formula & system & theory & remark & log10 of the net rate per site in s⁻¹, ignoring competing reactions (150 °C) & log10 of the net rate per site in s⁻¹, ignoring competing reactions (250 °C) & log10 of the net rate per site in s⁻¹, ignoring competing reactions (350 °C) & log10 of the net rate per site in s⁻¹, ignoring competing reactions (450 °C) \\
\hline
SiO$_{2}$ (amorphous, dried, strained exposed Si, 1.4 free OH/nm²) & reaction aniline → NHPh* + H* (by N-H scission, opening one of the surface's Si-O bonds), lateral cell area 1.45 nm², under 10 Pa of gas & transition-state theory on rev-vdW-DF2//r²SCAN+rVV10 & this method missed its lab check on sticking probabilities; one patch of a glass that a learned potential made; the product can fall back, so it assumes a further step that takes 1 s; the slab has a lower form & 3.1 & 2.5 & 0.3 & -1.6 \\